HSE06 + Boltzmann transport with a constant relaxation time run on NbReSi (Ima2), r²SCAN meta-GGA geometry, axes labelled b, a, c from longest to shortest (remark: the same calculation in r2SCAN missed its lab check on Hall coefficients for a constant mean free path; the mean Hall coefficient's sign depends on the scattering that is assumed) finished: normal Hall coefficient at 295 K (low field along a, negative for n-type conduction) = 8.90 ×10⁻¹⁰ m³/C, ordinary Hall effect (OHE) coefficient in a weak b-axis magnetic field at 295 K (negative for electrons) = -15.3 ×10⁻¹⁰ m³/C, normal Hall coefficient at 295 K in a weak magnetic field parallel to c (negative for n-type conduction) = 3.73 ×10⁻¹⁰ m³/C, direction-averaged ordinary low-field Hall coefficient RH at 295 K (negative for electrons) = -0.877 ×10⁻¹⁰ m³/C
ωB97M-V/C-PCM//B3LYP-D4 run on HF + Sc(OH)2(OSc(OH)2(H2O))(H2O) → ScF(OH)2(H2O) + Sc(OH)3(H2O) in aqueous solution, non-ionized species at 1 mol·L⁻¹ in pure water, solvent not modeled explicitly (remark: checked against only a few measurements) finished: free energy of reaction ΔGr (T = 25 °C) = -21.6 kJ/mol
RPBE on r²SCAN geometries run on tungsten (Im-3m), substitutional Pd on the W site at the maximum of the generalized stacking fault energy (GSFE) curve for 1/2[1-11] slip on the (110) plane (remark: not checked against measurements; the reference site may not be converged) finished: E_seg at the site nearest the fault plane, negative for binding = -1.061 eV
ωB97M-V//ωB97X-D3(BJ) run on ZrF2(OH)2⁺ → ZrF(OH)2⁺ + F (gas phase) (remark: not checked against measurements) finished: D(0 K) = 2.23 eV
harmonic transition-state theory on RPBE//rev-vdW-DF2 run on CH3O* → CH3* + O* step on the Ni-terminated δ-Ni2Si(100) slab (axes b < a < c) finished: lg(k_fwd/s⁻¹) at 200 °C = -1.3, lg(k_fwd/s⁻¹) at 300 °C = 1.2, lg(k_fwd/s⁻¹) at 400 °C = 2.9, 300 °C reverse rate constant per site at unit coverages, log10(k/s⁻¹) = -1.5
rev-vdW-DF2 run on NH2 adsorbed on Al/Sc-terminated Al3Sc(111), supercell area of 1.16 nm² (remark: not checked against measurements; the surface itself rearranges; at best metastable in rev-vdW-DF2) finished: average formation energy per adsorbate at a coverage of 13.8 nm⁻², relative to gas-phase NH3 and H2 = -0.29 eV
transition-state theory on optB88-vdW//r²SCAN+rVV10 run on amorphous SiO2 with 4.1 OH per nm², reaction O-H* + Zr(NMe2)4 → O-Zr(NMe2)3* + HNMe2 (Zr(NMe2)4 = tetrakis(dimethylamido)zirconium) at a full inhibitor layer of (dimethylamino)trimethylsilane (bound by SiMe3(NMe2) + H* → SiC3H9* + C2H7N; 2.8 per nm²), less one molecule per cell,, 1.45 nm² cell, gas at 10 Pa (remark: not checked against measurements; from a constrained structure, not a true saddle; one patch of a glass that a learned potential made; the slab has a lower form; with estimated vibrations) finished: kB T² d ln k/dT for the reaction from the adsorbed state at 250 °C = 0.28 eV, log10 of the rate constant from the adsorbed state in s⁻¹ at 250 °C = 7.1, log10(k_rev/s⁻¹) at 250 °C = 1.1, lg of the reactive collision probability at the surface at 250 °C = -2.9
r²SCAN+rVV10//rev-vdW-DF2 run on the reaction Co(tmeda)(C2H5)Cl* → Co(tmeda)Cl* + C2H5* on Al/Co-terminated CoAl(110), tmeda: tetramethylethylenediamine (remark: this method puts whole depositions too far uphill; the energy of spin polarization is rev-vdW-DF2's; the program warned about an electronic state; the slab's lower magnetic state isn't used) finished: ΔE_rxn (species adsorbed separately) = -1.02 eV